Crystal  Symmetry  System  Functional  Remark  Result
La2Hf2O5S2  I4/mmm, No. 139  -  r²SCAN  -  electronic contribution to the dielectric constant from r2SCAN 4.85
Cu2V2O7  C2/c  temperature: 300  Boltzmann equation in PET-OMat, on a structure that the potential relaxed and DFT didn't  -  relative coherence contribution to the lattice thermal conductivity at 300 K (BTE, machine-learned potential) 32.00 %; 4ph share of the total scattering rate of heat-carrying phonons at 300 K (phonon BTE with an ML potential) 23.0 %; Λ at κ_cum/κ_L = 0.5 (MLP-based phonon BTE, 300 K) 3.3 nm; κ_ph(300 K) along a from Boltzmann transport with a machine-learned force field 1.16 W/mK; lattice contribution to the thermal conductivity along b at 300 K (Boltzmann transport, ML interatomic potential) 1.77 W/mK; MLIP-based BTE lattice thermal conductivity along c at 300 K 2.08 W/mK
NaSr4Sc2B8O18ICl2  P42nm, No. 102  -  r²SCAN  -  magnetization M 0.00 μ_B/atom
Si5Se6  F-43m, No. 216  -  HSE06 with spin-orbit coupling  -  offset of the lowest direct bandgap above the fundamental bandgap (HSE06 hybrid functional with spin–orbit interaction) 0.00 eV; HSE06 energy gap without minus with spin-orbit interaction 0.05 eV
NaRhGeO4  P4122  -  HSE06  -  calculated minimum direct band gap 3.87 eV
GaAlO3  R-3, No. 148  temperature: 300  r²SCAN  -  lattice thermal conductivity along the most conductive direction at 300 K (BTE, r2SCAN) 17.59 W/mK; r2SCAN-BTE orientationally averaged lattice thermal conductivity at 300 K in the isotopically pure limit 16.23 W/mK; τ_4ph⁻¹/τ_tot⁻¹ for heat-carrying modes (r2SCAN-BTE, T = 300 K) 3.6 %; Λ_50 at 300 K (phonon BTE, r2SCAN) 66.7 nm; lattice thermal conductivity along the a axis at 300 K from the Boltzmann transport equation with r2SCAN 15.37 W/mK; lattice thermal conductivity along the b axis at 300 K (BTE, r2SCAN) 15.37 W/mK
Pb2Ru2O7  Ima2, No. 46  -  r²SCAN  -  bulk modulus B 127 GPa
AgZnAuSiTe4  I-4, No. 82  temperature: 300, bands: hse06, carriers: electrons, doping: 19  perturbation theory (r2SCAN)  -  high-frequency dielectric constant ε_∞ used in the AMSET calculation 11.6
ScZr4N5  I4/m, No. 87  -  r²SCAN  -  r2SCAN resistivity of a square wire of width 8 nm at 300 K, including any spin-orbit correction 19.4 μΩ·cm; electron transport relaxation time τ_tr at 300 K (Drude model, r2SCAN, incl. any SOC correction) 6.2 fs; phonon-limited resistivity at 77 K from the Ziman formula (r2SCAN, including any spin-orbit correction) 1.17 μΩ·cm; Drude plasma frequency from r2SCAN, SOC-corrected where applicable 7.23 eV; phonon-limited TCR at 300 K 0.444 % per K; ratio of worst-direction to best-direction resistivity in r2SCAN, after any SOC correction 1.27
Sr2AgSc2Ge2VO12  I41/acd, No. 142  -  r²SCAN  -  bulk modulus B 117 GPa
NaBaAgSiTe4(310) slab  I-4, No. 82  -  r²SCAN  -  surface formation energy 0.33 J/m²
K12Pr10Se3S20  P2  gap: HSE06, wavelength: 589, thickness: 500  r2SCAN+rVV10  4f levels left out  calculated E_P at the smallest direct gap 0.30 eV